Computed values

- Co$_{67}$P$_{21}$Si$_{12}$ metallic glass: r²SCAN (remark: a learned potential made the glass) gravimetric density 7.494 g/cc, mean number of nearest neighbours 11.5, mean bond length ⟨d⟩ 2.466 Å, E$_{form}$ -0.227 eV/atom
- a-Hf$_{0.52}$Sc$_{0.48}$O$_{1.091}$N$_{0.446}$: r²SCAN (remark: a learned potential made the glass) static k value 23.3
- amorphous 57.1SiO$_{2}$–25.7Al$_{2}$O$_{3}$–17.1Ta$_{2}$O$_{5}$ (mol%): a learned potential specific mass 3.672 g/cc, number density (ρ$_{N}$) 68.11 atoms/nm³, mean coordination number (CN) of cations 4.358
- amorphous 57.1HfO$_{2}$–21.4Al$_{2}$O$_{3}$–12.1Sc$_{2}$O$_{3}$–9.3Y$_{2}$O$_{3}$ (mol%): r²SCAN+rVV10 (remark: a learned potential made the glass) gravimetric density 6.445 g/cc, E 138 GPa, cation coordination number (mean) 5.78, mean bond length ⟨d⟩ 2.061 Å, E$_{form}$ -3.62 eV/atom
- a-B$_{0.7}$Si$_{0.3}$O$_{1.1}$N$_{0.367}$: r²SCAN (remark: a learned potential made the glass) static k value 4.19
- a-Si$_{0.81}$B$_{0.19}$O$_{0.455}$N$_{0.967}$: r²SCAN with HSE06's shift (remark: a learned potential made the glass) calculated Tauc gap 4.70 eV, index of refraction (n) for 633 nm light 1.853
- a-Si$_{28}$Sb$_{9}$Te$_{63}$: r²SCAN with HSE06's shift (remark: a learned potential made the glass) index of refraction (n) for 1550 nm light 3.195
- amorphous 66.7HfO$_{2}$–9.3Ta$_{2}$O$_{5}$–18.6ZrO$_{2}$–5.5PbO (mol%): r²SCAN+rVV10 (remark: a learned potential made the glass) gravimetric density 8.449 g/cc, E 126 GPa, cation coordination number (mean) 6.30, mean bond length ⟨d⟩ 2.110 Å, E$_{form}$ -3.50 eV/atom